Simulation summary

Q: What does r2SCAN with semicore states give for an O atom (bonded to 2 In and 2 Zn at 1.97 to 2.23 Å) in a-InGaZnO4 at a low density of 5.24 g/cm³ (defect-free, quenched sample 4) (remark: such values missed their lab check; a learned potential made the glass)?
A: The quadrupole coupling C_Q of ¹⁷O is -2.02 MHz.

Task: estimate the r2SCAN ΔSCF on r2SCAN+rVV10 geometries result for a Si atom (in Cl5Si2; bonded to 2 Cl and Si, and to O of the surface) of reacted Si2Cl6 (split into Cl5Si2 (on O) and Cl (on Si)) on SiO2 (amorphous, dried, strained and exposed Si, free OH: 1.4/nm²) (coverage 0.69 per nm²) (remark: its lab check passed, but had no case like this; one small patch, and a learned potential made the glass; the surface is metastable, as it has a lower form; other products may be lower).
Answer: core-level Si 2p3/2 binding energy (from the vacuum level of the adsorbate-free surface, calibrated to one measured line) 108.55 eV, core-level Si 2p3/2 binding-energy shift (relative to the substrate's own line) -0.26 eV, initial-state part of the Si 2p3/2 shift (relative to the substrate's own line) 0.44 eV and final-state (screening) part of the Si 2p3/2 shift (relative to the substrate's own line) -0.70 eV